DFT results

Compound	System	Method	Result
GaN	Mn_Ga-Sc_Ga complex, charge +1, spin 3/2, about Cs symmetry, nucleus: Sc with 4 N at 2.04 to 2.12 Å, part of the defect, 3.16 Å from the atom with the most spin	hybrid DFT (HSE06)	Voronoi spin population of the atom 0.005 electrons; s-orbital spin population in the atom's PAW sphere 0.001 electrons; d-orbital spin population in the atom's PAW sphere 0.007 electrons
GaAs	As_Ga-Vac_Ga complex, charge -2, spin 1/2, about Cs symmetry, nucleus: Ga with 4 As at 2.44 to 2.49 Å, 10.07 Å from the atom with the most spin	hybrid DFT (HSE06)	Voronoi spin population of the atom 0.008 electrons; s-orbital spin population in the atom's PAW sphere 0.003 electrons; local p-channel spin population (PAW-sphere projection) 0.004 electrons